Crystal & Method & Remark & Result \\
\hline
a-Ga$_{25}$Ge$_{14}$Se$_{61}$ & r²SCAN+rVV10 & a learned potential made the glass & dens. 4.677 g/cm3; E-modulus 31.4 GPa; average number of nearest neighbors per atom 3.02; average nearest-neighbor bond length 2.426 Å; energy of formation from the elements -0.444 eV/atom \\
amorphous Hf80Lu12Ti8 oxide & r²SCAN+rVV10 & a learned potential made the glass & dens. 9.244 g/cm3; E-modulus 155 GPa; mean cationic coordination number ⟨CN⟩ 6.48; average nearest-neighbor bond length 2.122 Å; energy of formation from the elements -3.72 eV/atom \\
a-B$_{0.49}$Al$_{0.26}$Si$_{0.25}$O$_{1.625}$ & r²SCAN+rVV10 & a learned potential made the glass & dens. 2.205 g/cm3; E-modulus 53.2 GPa; mean cationic coordination number ⟨CN⟩ 3.61; average nearest-neighbor bond length 1.569 Å; energy of formation from the elements -2.79 eV/atom \\
a-Ge$_{0.59}$Ba$_{0.41}$O$_{1.59}$ & r²SCAN+rVV10 & a learned potential made the glass & dens. 4.800 g/cm3; E-modulus 47.8 GPa; mean cationic coordination number ⟨CN⟩ 5.53; average nearest-neighbor bond length 2.340 Å; energy of formation from the elements -2.33 eV/atom \\
melt-quenched amorphous ITZO (In:Zn:Sn = 44:37:19) & r²SCAN+rVV10 & a learned potential made the glass & dens. 6.467 g/cm3; E-modulus 105 GPa; mean cationic coordination number ⟨CN⟩ 5.22; average nearest-neighbor bond length 2.091 Å; energy of formation from the elements -1.71 eV/atom \\
a-Sn$_{0.57}$Zn$_{0.22}$Si$_{0.21}$O$_{1.78}$ & r²SCAN+rVV10 & a learned potential made the glass & dens. 5.415 g/cm3; E-modulus 108 GPa; mean cationic coordination number ⟨CN⟩ 5.12; average nearest-neighbor bond length 1.975 Å; energy of formation from the elements -1.97 eV/atom \\
amorphous Ni52Mg36P12 & r²SCAN & a learned potential made the glass & dens. 5.150 g/cm3; average number of nearest neighbors per atom 11.8; average nearest-neighbor bond length 2.673 Å; energy of formation from the elements -0.237 eV/atom \\
a-Zr$_{0.31}$Ti$_{0.28}$Al$_{0.26}$Hf$_{0.15}$O$_{1.87}$ & r²SCAN+rVV10 & a learned potential made the glass & dens. 5.195 g/cm3; E-modulus 140 GPa; mean cationic coordination number ⟨CN⟩ 5.76; average nearest-neighbor bond length 2.006 Å; energy of formation from the elements -3.46 eV/atom \\
a-Ta$_{0.77}$Ti$_{0.16}$Nb$_{0.07}$O$_{2.42}$ & r²SCAN+rVV10 & a learned potential made the glass & dens. 6.844 g/cm3; E-modulus 98.3 GPa; mean cationic coordination number ⟨CN⟩ 5.70; average nearest-neighbor bond length 1.952 Å; energy of formation from the elements -3.05 eV/atom \\
amorphous Ge24Ag19Se37S20 & r²SCAN+rVV10 & a learned potential made the glass & dens. 4.895 g/cm3; E-modulus 29.2 GPa; average number of nearest neighbors per atom 3.46; average nearest-neighbor bond length 2.496 Å; energy of formation from the elements -0.173 eV/atom \\
a-Al$_{0.93}$Si$_{0.07}$O$_{x}$N$_{y}$ (N/(N+O) = 0.28) & r²SCAN+rVV10 & a learned potential made the glass & dens. 3.078 g/cm3; E-modulus 176 GPa; mean cationic coordination number ⟨CN⟩ 4.32; average nearest-neighbor bond length 1.823 Å; energy of formation from the elements -2.63 eV/atom \\
a-La$_{0.9}$Zr$_{0.1}$O$_{x}$N$_{y}$ (N/(N+O) = 0.39) & r²SCAN+rVV10 & a learned potential made the glass & dens. 6.019 g/cm3; E-modulus 69.5 GPa; mean cationic coordination number ⟨CN⟩ 5.49; average nearest-neighbor bond length 2.431 Å; energy of formation from the elements -2.71 eV/atom \\
amorphous Sb47Te53 & r²SCAN+rVV10 & a learned potential made the glass & dens. 5.901 g/cm3; E-modulus 20.4 GPa; average number of nearest neighbors per atom 2.67; average nearest-neighbor bond length 2.889 Å; energy of formation from the elements 0.0207 eV/atom \\
a-Ti$_{0.57}$Nb$_{0.43}$O$_{2.215}$ & r²SCAN+rVV10 & a learned potential made the glass & dens. 4.163 g/cm3; E-modulus 87.8 GPa; mean cationic coordination number ⟨CN⟩ 5.57; average nearest-neighbor bond length 1.941 Å; energy of formation from the elements -3.07 eV/atom \\
a-Si$_{26}$Te$_{74}$ & r²SCAN+rVV10 & a learned potential made the glass & dens. 4.705 g/cm3; E-modulus 17.8 GPa; average number of nearest neighbors per atom 2.55; average nearest-neighbor bond length 2.589 Å; energy of formation from the elements 0.0378 eV/atom \\
a-Ge$_{16}$S$_{23}$Sb$_{21}$Se$_{40}$ & r²SCAN+rVV10 & a learned potential made the glass & dens. 4.265 g/cm3; E-modulus 17.5 GPa; average number of nearest neighbors per atom 2.54; average nearest-neighbor bond length 2.450 Å; energy of formation from the elements -0.223 eV/atom \\
a-B$_{0.67}$Si$_{0.33}$O$_{1.665}$ & r²SCAN+rVV10 & a learned potential made the glass & dens. 1.899 g/cm3; E-modulus 27.1 GPa; mean cationic coordination number ⟨CN⟩ 3.32; average nearest-neighbor bond length 1.467 Å; energy of formation from the elements -2.67 eV/atom \\
a-Zr$_{0.33}$Ta$_{0.31}$Ti$_{0.31}$Ge$_{0.05}$O$_{2.155}$ & r²SCAN+rVV10 & a learned potential made the glass & dens. 5.826 g/cm3; E-modulus 113 GPa; mean cationic coordination number ⟨CN⟩ 5.87; average nearest-neighbor bond length 2.016 Å; energy of formation from the elements -3.25 eV/atom \\
a-Al$_{0.59}$Hf$_{0.33}$Ta$_{0.08}$O$_{1.745}$ & r²SCAN+rVV10 & a learned potential made the glass & dens. 6.175 g/cm3; E-modulus 144 GPa; mean cationic coordination number ⟨CN⟩ 5.38; average nearest-neighbor bond length 1.952 Å; energy of formation from the elements -3.38 eV/atom \\
melt-quenched amorphous indium silicon oxide (Si/(In+Si) = 0.29) & r²SCAN+rVV10 & a learned potential made the glass & dens. 5.512 g/cm3; E-modulus 91.9 GPa; mean cationic coordination number ⟨CN⟩ 5.10; average nearest-neighbor bond length 2.034 Å; energy of formation from the elements -2.16 eV/atom \\
a-Bi$_{0.55}$Ba$_{0.45}$O$_{1.275}$ & r²SCAN+rVV10 & a learned potential made the glass & dens. 6.907 g/cm3; E-modulus 34.0 GPa; mean cationic coordination number ⟨CN⟩ 5.05; average nearest-neighbor bond length 2.489 Å; energy of formation from the elements -1.96 eV/atom \\
a-Ta$_{0.39}$Hf$_{0.34}$La$_{0.27}$O$_{2.06}$ & r²SCAN+rVV10 & a learned potential made the glass & dens. 8.002 g/cm3; E-modulus 107 GPa; mean cationic coordination number ⟨CN⟩ 6.49; average nearest-neighbor bond length 2.193 Å; energy of formation from the elements -3.48 eV/atom \\
a-Ta$_{0.78}$Si$_{0.22}$O$_{2.39}$ & r²SCAN+rVV10 & a learned potential made the glass & dens. 6.436 g/cm3; E-modulus 86.2 GPa; mean cationic coordination number ⟨CN⟩ 5.21; average nearest-neighbor bond length 1.890 Å; energy of formation from the elements -3.00 eV/atom \\
a-Ta$_{0.71}$Zr$_{0.23}$Si$_{0.06}$O$_{2.355}$ & r²SCAN+rVV10 & a learned potential made the glass & dens. 6.843 g/cm3; E-modulus 96.4 GPa; mean cationic coordination number ⟨CN⟩ 5.78; average nearest-neighbor bond length 1.992 Å; energy of formation from the elements -3.15 eV/atom \\
amorphous B$_{33}$W$_{67}$ alloy & r²SCAN & a learned potential made the glass & dens. 16.35 g/cm3; average number of nearest neighbors per atom 11.7; average nearest-neighbor bond length 2.633 Å; energy of formation from the elements 0.0680 eV/atom \\
a-Si$_{0.49}$B$_{0.21}$Al$_{0.15}$Zn$_{0.15}$O$_{1.67}$ & r²SCAN+rVV10 & a learned potential made the glass & dens. 2.589 g/cm3; E-modulus 58.0 GPa; mean cationic coordination number ⟨CN⟩ 3.83; average nearest-neighbor bond length 1.665 Å; energy of formation from the elements -2.73 eV/atom \\
a-B$_{0.5}$Mg$_{0.4}$Si$_{0.1}$O$_{1.35}$ & r²SCAN+rVV10 & a learned potential made the glass & dens. 2.472 g/cm3; E-modulus 74.8 GPa; mean cationic coordination number ⟨CN⟩ 3.95; average nearest-neighbor bond length 1.737 Å; energy of formation from the elements -2.75 eV/atom \\
a-As$_{14}$Ge$_{32}$Se$_{24}$Te$_{30}$ & r²SCAN+rVV10 & a learned potential made the glass & dens. 4.925 g/cm3; E-modulus 23.0 GPa; average number of nearest neighbors per atom 2.81; average nearest-neighbor bond length 2.535 Å; energy of formation from the elements -0.0260 eV/atom \\
a-As$_{44}$Sb$_{17}$Se$_{30}$Si$_{9}$ & r²SCAN+rVV10 & a learned potential made the glass & dens. 4.741 g/cm3; E-modulus 25.0 GPa; average number of nearest neighbors per atom 2.82; average nearest-neighbor bond length 2.511 Å; energy of formation from the elements -0.0523 eV/atom \\
a-As$_{6}$Sb$_{38}$Se$_{36}$Te$_{20}$ & r²SCAN+rVV10 & a learned potential made the glass & dens. 5.414 g/cm3; E-modulus 20.2 GPa; average number of nearest neighbors per atom 2.63; average nearest-neighbor bond length 2.717 Å; energy of formation from the elements -0.0964 eV/atom \\
a-Ge$_{32}$Se$_{32}$Te$_{36}$ & r²SCAN+rVV10 & a learned potential made the glass & dens. 4.915 g/cm3; E-modulus 20.0 GPa; average number of nearest neighbors per atom 2.65; average nearest-neighbor bond length 2.533 Å; energy of formation from the elements -0.0696 eV/atom \\
amorphous Si92Ca8 oxide & r²SCAN+rVV10 & a learned potential made the glass & dens. 2.381 g/cm3; E-modulus 75.2 GPa; mean cationic coordination number ⟨CN⟩ 4.13; average nearest-neighbor bond length 1.705 Å; energy of formation from the elements -3.00 eV/atom \\